Simulation summary

titanium in place of indium plus added hydrogen close to where amorphous Al₂O₃ meets the (001) surface of bixbyite-phase In₂O₃ (in bixbyite In₂O₃, 3.7 Å from interface 1) was studied in HSE06 hybrid DFT (remark: one site in one model; this method missed its lab check), where its A_iso(47Ti) of the atom with the highest spin population, q = +1 equals 31.5 MHz.

Within HSE06 hybrid DFT, Hf-site Ti near the a-HfO₂/a-SiO₂ interface (0.4 Å deep in the a-HfO₂ layer measured from interface 2, bonded to 7 O) (remark: one site in one model; this method missed its lab check) is found to have an A_iso(47Ti) of the atom with the highest spin population, q = -2 of 23.4 MHz.